First-principles data

| Crystal | Space group | Method | ΔH_f [eV atom⁻¹] |
|---|---|---|---|
| Y₂CoNi₂ | Immm, no. 71 | r2SCAN | -0.26 |
| NpCo2Ge2 | I4/mmm | r2SCAN | -0.45 |
| TlCuZn₂Br₆ | C2/c, no. 15 | r2SCAN+rVV10 | -0.81 |
| Cu2MgSbSe4 | I-42m | r2SCAN+rVV10 | -0.44 |
| AlB₁₂C₂ | Cm, no. 8 | r2SCAN | -0.11 |
| La₄AsTe₇ | P4̄m2, no. 115 | r2SCAN+rVV10 | -1.60 |
| Cs2ZnMnCl6 | Fm-3m | r2SCAN+U+rVV10 | -1.86 |
| Pt₃Cu₂Au | P3̄m1, no. 164 | r2SCAN | -0.12 |
| NdBC | P212121 | r2SCAN | -0.49 |
| Ca₂PuN₂ | R3̄m, no. 166 | r2SCAN+rVV10 | -1.20 |
| Rh₂Ti₄S₉ | P3̄c1, no. 165 | r2SCAN | -1.24 |
| SrPt₂CuAl | I4̄m2, no. 119 | r2SCAN | -0.75 |
| CuCoAs₂O₇ | P1, no. 1 | r2SCAN+U | -1.30 |
| ZrTaAl₆ | P4/mmm, no. 123 | r2SCAN | -0.43 |
| YCu₄Co₃O₁₂ | Im3̄, no. 204 | r2SCAN+U | -1.25 |
| Sr₂Y₃Sn₄ | P2₁/c, no. 14 | r2SCAN | -0.87 |
| Ba₂TeS | R3m, no. 160 | r2SCAN+rVV10 | -2.19 |
| Na2LaPuS4 | P2/m | r2SCAN | -2.03 |
| Ga₂AmSe₄ | Cccm, no. 66 | r2SCAN+rVV10 | -1.11 |
| RhInSn₃ | C2/m, no. 12 | r2SCAN | -0.18 |
| Rb₃Y₃SnSe₈ | R3̄m, no. 166 | r2SCAN+rVV10 | -1.69 |
| Ag₂ZnIn₂ | C2/c, no. 15 | r2SCAN | 0.01 |
| La₄ZnGa₂ | R3̄m, no. 166 | r2SCAN | -0.45 |
| SrLaRh4 | F-43m | r2SCAN | -0.51 |